## RbKZnS (No. 216)
MS-B86bl results
calculated min. direct gap: 2.144 eV

## YAu<sub>2</sub>SnAl (No. 129)
r²SCAN results
589 nm refractive index: 2.997
k at 193 nm: 1.902

## BaInO3 (Pm-3m)
MACE-MPA-0 (machine-learned potential) results
E<sub>form</sub>: -1.91 eV per atom

## Mg<sub>4</sub>MnSe<sub>4</sub>Te (No. 82)
r²SCANh results
net spin moment: 0.50 Bohr magnetons per atom

## Ti<sub>2</sub>FeIr (No. 123)
SevenNet-l3i5 (machine-learned potential) results
remark: without LO-TO splitting
highest phonon wavenumber at q = 0 (without LO–TO splitting): 320 cm⁻¹

## In<sub>2</sub>GaAlSb<sub>2</sub>As<sub>2</sub> (No. 8)
LAK results
remark: doubtful: it includes the strain energy of another functional's geometry
E<sub>form</sub>: -0.34 eV per atom

## RaN<sub>2</sub> (No. 15), -1.5% biaxial strain in the (010) plane
HSE06 results
calculated energy band gap: 0.00 eV

## Ru3Si (Fm-3m)
r²SCAN+rVV10 results
DOS within ~0.2 eV of E<sub>F</sub>: 0.930 states/eV per atom
avg. Fermi velocity v<sub>F</sub>: 2.735 10⁵ m/s
spin polarisation near the Fermi level: 29.48 %
maximum local spin moment: 1.689 μB

## In<sub>3</sub>Al<sub>2</sub>Sb<sub>5</sub> (No. 160)
PBEsol results
calculated energy band gap: 0.22 eV

## ScBiS<sub>3</sub> (No. 161)
vdW-DF2 results
m<sub>e</sub>*: 0.83 mₑ

## IrPd<sub>5</sub>Ni<sub>6</sub> (No. 25)
MACE-MPA-0 (machine-learned potential) results
bulk modulus B<sub>0</sub>: 182 GPa

## SrCu<sub>2</sub>Ga<sub>2</sub> (No. 129)
PBEsol results
lowest zone-center optical phonon frequency (negative if imaginary): 33.70 cm⁻¹

## Ti3MoCo2Si3 (Amm2)
LDA results
DOS within ~0.2 eV of E<sub>F</sub>: 0.588 states/eV per atom

## Hg3Be4S3Te4 (R3m)
r²SCAN results
DOS within ~0.4 eV of E<sub>F</sub>: 0.079 states/eV per atom

## NiMoO<sub>4</sub> (nickel molybdate) (No. 63), spins parallel
Hartree-Fock results
net spin moment: 0.33 Bohr magnetons per atom

## Ga<sub>2</sub>SbNAs<sub>2</sub> (No. 156)
PBEsol results
atomic volume: 18.9 Å3/atom

## BaSi4O9 (P-6c2)
rigid-ion Morse (force field) results
atomic volume: 12.9 Å3/atom

## BaCuZn<sub>2</sub> (No. 63)
MS1 results
calculated energy band gap: 0.00 eV

## SiTe<sub>2</sub> (silicon ditelluride) (No. 194)
r²SCAN+rVV10 results
remark: doubtful
DOS within ~0.2 eV of E<sub>F</sub>: 0.559 states/eV per atom

## La<sub>2</sub>Ni<sub>4</sub>GeSb<sub>3</sub> (No. 115)
SevenNet-0 (machine-learned potential) results
remark: without LO-TO splitting
highest phonon wavenumber at q = 0 (without LO–TO splitting): 209 cm⁻¹

## Cs3SbBr6 (Fm-3m)
MACE-MPA-0+D3(BJ) (machine-learned potential) results
atomic volume: 46.3 Å3/atom

## TiPtSi (No. 186)
r²SCAN results
E<sub>form</sub>: -1.00 eV per atom

## AuCuO (Cmcm)
PBEsol results
lowest zone-center optical phonon frequency (negative if imaginary): 33.52 cm⁻¹

## Nb<sub>4</sub>W<sub>5</sub> (No. 139), +2.4% uniaxial strain along [110]
HSE03 results
calculated energy band gap: 0.00 eV